Simulation summary

With DFT (r2SCAN), we obtain for an As substitutional on Hf in monoclinic HfO2 (net magnetization 1 μB (q = -2), 0 μB (q = -3)) (remark: one charge is never the lowest (negative U); the same atoms are lower as another defect; the host also self-traps holes; such energies were too low in their lab check) a vertical emission energy if radiative (hole capture at charge -3) of 3.13 eV.